Q: What does PBEsol give for the band of the bend of SiH bonded to three Si (2 modes per cell) at the reacting site after the step SiH2Cl2(g) → SiH2Cl* + Cl* (at two neighbouring top atoms (bare Si and bare Si)) on otherwise hydrogen-terminated Si(111) surface (cell area 1.2 nm²) (remark: not checked against measurements; the product may have lower forms)?
A: The infrared intensity (per cell, field normal to the surface) is 0.0 km/mol.

Q: What does HSE06 give for the Ti interstitial in germanium (at the measured lattice, charge +1, spin 3/2, about Td symmetry, nucleus: Ge with 4 Ge at 2.45 Å, 6.33 Å from the atom with the most spin, mean of 24 alike) (remark: the isotropic part lacks core polarization)?
A: The principal ⁷³Ge hyperfine value (smallest in size) is -0.68 MHz, the principal ⁷³Ge hyperfine value (middle in size) is -0.71 MHz and the principal ⁷³Ge hyperfine value (largest in size) is -0.84 MHz.

Task: estimate the LAK on r2SCAN geometries result for a Zn atom (bonded to 3 O; 3.47 Å from the defect) at interstitial H (charge -1; as H on metal; nearest metals Zn at 1.7 Å, Zn at 1.8 Å, Zn at 2.8 Å, Zn at 3.3 Å and Zn at 3.4 Å) in amorphous Ga-Zn-O with Ga:Zn = 1:5 (remark: such values missed their lab check; a learned potential made the glass; usually not the lowest form at this charge).
Answer: quadrupole coupling C_Q of ⁶⁷Zn 49.2 MHz

Q: What does PBEsol ΔSCF on r2SCAN+rVV10 geometries give for an I atom (bonded to Hf, and to Zr of the surface; I-Hf 2.93 Å, I-surface Zr 3.20 Å) of intact adsorbed HfI4 on clean monoclinic ZrO2(-111) slab (adsorbed at an areal density of 0.75/nm²) (remark: not checked against measurements)?
A: The core-level I 3d5/2 binding-energy shift (relative to I bonded to Hf in gaseous HfI4) is -2.24 eV.

Task: estimate the r2SCAN+rVV10//rev-vdW-DF2 result for the reaction SiH2I2* → SiH2I* + I* on Ru/Si-terminated CsCl-type RuSi(110) precovered with 5.1 I per nm² (0.97 nm² cell) (remark: the same calculation in rev-vdW-DF2 missed its lab check on clean surfaces' barriers; the barrier may be too low, as DFT didn't follow the whole path; it binds differently on the clean surface; the clean surface's value is doubtful).
Answer: energy of the transition state less that on the clean surface, both relative to the gas 2.16 eV

Task: estimate the rev-vdW-DF2 result for subsurface interstitial S under the Si/Ti-terminated Ti5Si3(0001) surface (2.1 S atoms/nm², most stable site 2.15 to 4.3 Å deep).
Answer: largest displacement of a host atom 0.17 Å and strain energy of the host lattice 0.34 eV

Task: estimate the LDA result for polar orthorhombic (Pca21) Hf0.5Zr0.5O2 with Sr on 6.25% of the cation sites and Ta on 12.5% of the cation sites (stress-free, one quasi-random Hf13Zr13Ta4Sr2O64 cell, single domain, axis 1 the long one and 3 along the polarization as counted from fluorite) (remark: not checked against measurements).
Answer: elastic constant C11 370 GPa, elastic constant C22 382 GPa, elastic constant C33 390 GPa, elastic constant C23 139 GPa, elastic constant C13 131 GPa and elastic constant C12 156 GPa

Task: estimate the r2SCAN on HSE06 geometries result for the Ag interstitial in 4H-silicon carbide [P63mc] (4H polytype, charge 0, spin 1/2, about Cs symmetry, nucleus: Ag with 5 C at 2.00 to 2.44 Å and 5 Si at 2.15 to 2.46 Å, part of the defect, 2.15 Å from the atom with the most spin) (remark: transition-metal guests' couplings missed their lab check; this charge is never the stable one).
Answer: isotropic ¹⁰⁷Ag hyperfine coupling a 11.4 MHz and axial ¹⁰⁷Ag hyperfine coupling b (A∥ = a + 2b) -3.39 MHz